First-principles data

CdZrN2 (space group I41/amd), +1% uniaxial strain along [001] / HLE17 / calculated energy gap 1.08 eV
Ni6IrPt (space group P4/mmm, #123) / DFT-LDA / calculated energy gap 0.00 eV
FeCu2Ga (space group P4/mmm) / PBEsol+DMFT / calculated energy gap 0.00 eV
Pb2HfSnO6 (space group P4/mmm) / GW (G₀W₀@HSE06) / calculated energy gap 3.52 eV